First-principles data

## In2SeS [P3m1], As substituting for Se (site 2 of 3), 1 in 9
LDA results
remark: doubtful: it includes the strain energy of another functional's geometry
energy of substitution: 1.78 eV

## strontium calcium zinc oxide (SrCa₂ZnO₄) [Cmcm], Hg_{Zn} defect, 1 out of 4
optB88-vdW results
remark: doubtful: it includes the strain energy of another functional's geometry
energy of substitution: 3.30 eV

## Mg-Zr-Al compound MgZr₁₂Al₃ [P4/mmm], Ni_{Al} defect (site 2 of 2), 1 out of 6
HSE06 results
remark: doubtful: it includes the strain energy of another functional's geometry
energy of substitution: 1.79 eV

## La2Zn2AsSbO2 [P4mm], Cd substituting for Zn, 1 in 8
r2SCAN+rVV10+SOC results
remark: doubtful: it includes the strain energy of another functional's geometry
energy of substitution: 0.29 eV

## lanthanum platinum germanide (LaPtGe₂) [P2₁/m], Ga_{Ge} defect (3-fold site), 1 out of 16
r2SCAN results
energy of substitution: 0.03 eV

## La-Sc-Al compound LaScAl₂ [Fm3̄m], Y_{Sc} defect, 1 out of 8
r2SCAN results
energy of substitution: -0.06 eV

## W-Al compound WAl₅ [P6₃22], Zn_{Al} defect (site 1 of 3), 1 out of 40
SG4 results
remark: doubtful: it includes the strain energy of another functional's geometry
energy of substitution: 0.51 eV

## HgCd₄S₃Se₂ [Cm], Cu_{Cd} defect (next to 4 Se), 1 out of 12
PET-OMat-S+D3(BJ) (machine-learned potential) results
energy of substitution: 1.37 eV

## hafnium platinum nickel silicide (HfPt₂NiSi₄) [Pm], Pd_{Pt} defect (9-fold site), 1 out of 8
PET-OMAD-S (machine-learned potential) results
energy of substitution: 0.28 eV

## In₄P₃As [Pmm2], Sb_{As} defect, 1 out of 4
rev-vdW-DF2 results
remark: doubtful: it includes the strain energy of another functional's geometry
energy of substitution: 0.47 eV

## V₂LaSi₂C [P4/mmm], Ge_{Si} defect, 1 out of 8
HSE06 results
energy of substitution: 0.08 eV

## Fe-Co compound FeCo₅ [P6̄2m], Mn_{Fe} defect, 1 out of 6
BEEF-vdW results
remark: doubtful: it includes the strain energy of another functional's geometry
energy of substitution: 0.36 eV